Compound	Case	Theory	Remark	Adsorption energy (negative if bound) [eV]
Mo(CO)₆ on Si₀.₅Ge₀.₅(100)-(2×1):Cl, one Cl on every dimer atom	coverage 0.82 per nm², intact	ωB97M-V//r²SCAN+rVV10	not checked against measurements; one random arrangement of the alloy	-0.57